r²SCAN+rVV10 predicts that BaMgSiS$_{4}$ (I$\bar{4}$) has a formation energy of -1.56 eV atom⁻¹.
r²SCAN gives Cl<sub>3</sub>Cs<sub>2</sub>I<sub>3</sub>Th (No. 143) a formation energy of -2.05 eV atom⁻¹.